Computed values

Ba3MgCd5As6 (space group I-4m2), carriers: both by HSE => minimum same-k energy spacing between the topmost valence band and the next near the valence band maximum in HSE06 0.60 eV, contrast in directionality between electrons and holes with the HSE06 hybrid functional 100.0, larger of the average electron and hole effective masses in HSE06 0.31 m₀
Ti3MgN4 (space group Cmmm, #65), spin-orbit: if heavy by phonons alone in r2SCAN, at 300 K => phonon contribution to the electrical resistivity at 300 K 29.43 micro-ohm cm, electronic mean free path ℓ at T = 300 K from r²SCAN, with any spin–orbit coupling correction included 3.9 nm
Zn9Be2Ca(310) slab (space group I41/amd, #141) by r²SCAN => γ_surf 1.25 J/m2
Cu3O4 (space group P21/c, #14) by r2SCAN+U => maximum local moment m_max 0.61 Bohr magnetons, magnetisation μ0M 0.00 T, lowest energy among non-FM spin configurations, referenced to FM -15.1 meV per magnetic atom
KP3 (space group P1), no spin by r²SCAN => mass per unit volume 1.89 g/cc, cohesive energy Ec 3.18 eV per atom
Ta3Rh5Sm5Na3O24 (space group P21/m, #11) by HSE (remark: 4f levels left out) => calculated E_gap 2.44 eV
NbTiPbBaO6(100) slab (space group F-43m, #216) by r²SCAN => γ_surf 1.00 J/m2
Y4Si3 (space group I-43d), (111) surface by r²SCAN => γ_surf 1.42 J/m2
LiSr3CeMgCd4As7 (space group R3m) by GGA-PBEsol => calculated E_gap 0.34 eV
MgAl2O4 (space group I-42d) by r²SCAN => magnetic moment per atom 0.00 μ_B/atom
AlMg2AgS4 (space group I-42m, #121) by HSE => calculated E_gap 3.55 eV
InMg3AsSe3 (space group R3m, #160), start: r²SCAN, carriers: electrons by G0W0@r2SCAN, with spin-orbit coupling where it matters, averaged at 300 K, over all directions => ⟨me*⟩ (G₀W₀) 0.13 m₀
Al7YN8 (space group Cm, #8) by r²SCAN => volume per atom 11.3 Å3/atom
Al4Ga2O9 (space group P-3c1, #165) by HSE => magnetic moment per atom 0.00 μ_B/atom
HgSnAs2 (space group I-42d) by r2SCAN with spin-orbit coupling => E_inv (r2SCAN, negative for inverted bands) -1.01 eV
4H-silicon carbide by Boltzmann equation in r2SCAN => r2SCAN coherence fraction κC/(κP + κC) at 300 K 0.00 %, ratio of largest to smallest principal lattice thermal conductivity at 300 K from the phonon Boltzmann equation at the r²SCAN level 1.26, smallest eigenvalue of the κL tensor at 300 K (r2SCAN-BTE) 341.58 W/(m·K), mode-averaged phonon linewidth normalized by frequency at 300 K with the r2SCAN meta-GGA 0.1 %, Tr(κL)/3 at 300 K from DFT (r2SCAN) and the Boltzmann transport equation 400.20 W/(m·K); vs experimental value: thermal conductivity = 5 W/(cm K), or 500 W/(m K) (4H)